Calculated properties

When C12H12Cl6Cu2Zr (space group P21/m) is calculated with r2SCAN+rVV10, the ΔE(VB1–VB2) is 0.00 eV.